Within rVV10, Ta3W6NbNi2 (Immm) is found to have a DOS near E_F (about ±0.4 eV) of 0.832 states/eV per atom. Within GGA-PBEsol, CuAu-ordered CuInTe2 (P-4m2) is found to have a shear modulus (VRH average) of 20.25 GPa, an aggregate Young's modulus Y (VRH) of 53.65 GPa, an elastic stiffness constant C11 of 82.34 GPa, an elastic stiffness constant C12 of 27.69 GPa, an elastic stiffness constant C13 of 42.57 GPa and an elastic stiffness constant C33 of 68.79 GPa. Measurements on CuInTe2 (chalcopyrite, I-42d) find a Young's modulus of 64 GPa (ultrasound). Hf2VSSe5 (P3m1, trigonal) was studied in r2SCAN+rVV10, where its mean atomic volume equals 23.2 Å3/atom. Rb2Ca2SbBi (P4mm, tetragonal) was studied in PBEsol+D3(BJ), where its CBM effective mass equals 0.20 m₀.